Calculated properties

Formula & Case & Functional & Remark & Stable charge with the Fermi level at the VBM of amorphous In2O3 [e] & Stable charge with the Fermi level at the CBM of amorphous In2O3 [e] \\
\hline
missing In atom with 3 H atoms added, near the boundary of amorphous HfO2 on amorphous In2O3 & within non-crystalline In2O3, 3.0 Å from interface no. 1 & TASK & one site in one model; shallow levels aren't counted; includes a wider rearrangement of the stack & 6 & 0.00 \\